Computed values

When ScYO3 (R3c, No. 161) is calculated with PBE (remark: doubtful), the mh* (harmonic average over directions) is 3.124 m_0.
When Al4PAs3 (Pmm2) (+2% biaxial strain in the (001) plane) is calculated with LDA, the mh* (harmonic average over directions) is 0.244 m_0.
We ran PBEsol on HfMoO5 (C2, No. 5) (remark: doubtful) and found that its mh* (harmonic average over directions) is 2.771 m_0.
We ran LDA on PbZrO2Se (P4mm, No. 99) and found that its mh* (harmonic average over directions) is 0.520 m_0.
We ran PBE on TiSiC2 (Cm, No. 8) (-1.2% (001) biaxial strain) and found that its mh* (harmonic average over directions) is 0.883 m_0, its energy relative to the unstrained structure is 3.598 meV/atom and its average of the two in-plane principal stresses (tension taken as positive) is -4.101 GPa.
When CuBiF4 (R-3m, No. 166) (P = 7.5 GPa) is calculated with PBE (remark: doubtful), the mh* (harmonic average over directions) is 5.708 m_0.
When Al2PAs (R3m, No. 160) is calculated with PBEsol, the mh* (harmonic average over directions) is 0.278 m_0, the G_Hill is 42.52 GPa, the Young's modulus (Voigt–Reuss–Hill average) is 108.2 GPa, the elastic stiffness coefficient c11 is 144.3 GPa and the elastic stiffness coefficient c12 is 51.21 GPa.
When ScGa2In3N6 (C2/m, No. 12) (+1% uniaxial deformation along [001]) is calculated with PBEsol, the mh* (harmonic average over directions) is 0.603 m_0, the energy relative to the unstrained structure is 0.987 meV/atom and the uniaxial stress (tension positive) is 2.908 GPa.
We ran PW91 on a freestanding sheet of WMoSe4 (strained -1% along both in-plane axes) and found that its mh* (harmonic average over directions) is 0.557 m_0.
We ran PBEsol on a freestanding sheet of SnGeSe2 (strained +1% along both in-plane axes) and found that its mh* (harmonic average over directions) is 0.163 m_0, its energy relative to the unstrained structure is 1.559 meV/atom and its mean in-plane stress (σxx + σyy)/2 (negative in compression) is 0.637 N/m.
When BaPbSn2O6 (I4mm, No. 107) (in the BaPbTi2O6 lattice) is calculated with LDA (remark: doubtful), the mh* (harmonic average over directions) is 0.999 m_0.
When Na2SbNbO6 (R-3, No. 148) is calculated with vdW-DF-C09, the mh* (harmonic average over directions) is 3.323 m_0.
When cubic caesium germanium bromide is calculated with TASK, the mh* (harmonic average over directions) is 0.074 m_0.
When In3GaO6 (R3, No. 146) (+1.5% equibiaxial strain in (0001), other strain components zero) is calculated with PBEsol (remark: doubtful), the mh* (harmonic average over directions) is 3.050 m_0.
When AlIn3As4 (P-43m) is calculated with r2SCAN, the mh* (harmonic average over directions) is 0.089 m_0.
We ran rev-vdW-DF2 on Sn2Ge2SSe3 (Pm, No. 6) (+2.4% (001) biaxial strain) and found that its mh* (harmonic average over directions) is 0.295 m_0, its energy relative to the unstrained structure is 6.298 meV/atom and its average of the two in-plane principal stresses (tension taken as positive) is 1.653 GPa.
We ran PBEsol on Cu2InAlO4 (C2/m, No. 12) (remark: doubtful) and found that its mh* (harmonic average over directions) is 2.959 m_0.
When Ga2Al2P3As (Pm, No. 6) (+1.2% (100) biaxial strain) is calculated with rSCAN, the mh* (harmonic average over directions) is 0.237 m_0, the energy relative to the unstrained structure is 3.599 meV/atom and the average of the two in-plane principal stresses (tension taken as positive) is 2.298 GPa.
When SnGeTi2O8 (P3) (at 1.5 GPa) is calculated with LDA, the mh* (harmonic average over directions) is 2.829 m_0.
We ran WC on lutetium tantalate (LuTaO4) (I-4m2, No. 119) and found that its mh* (harmonic average over directions) is 2.550 m_0.
When HfZrO4 (R-3m) is calculated with PBEsol, the mh* (harmonic average over directions) is 0.700 m_0.
When H4ScNF4 (I4/mcm) is calculated with r2SCAN+D3(BJ) (remark: doubtful), the mh* (harmonic average over directions) is 1.635 m_0.
When CdMnO3 (I4/mcm) is calculated with r2SCAN (remark: doubtful), the mh* (harmonic average over directions) is 2.388 m_0.
When mercury(I) bromide (HgBr) (I4/mmm, No. 139) (+1.12% [110]/[001] shear strain) is calculated with rev-vdW-DF2, the mh* (harmonic average over directions) is 0.683 m_0, the energy relative to the unstrained structure is 0.099 meV/atom and the tangential stress is 0.091 GPa.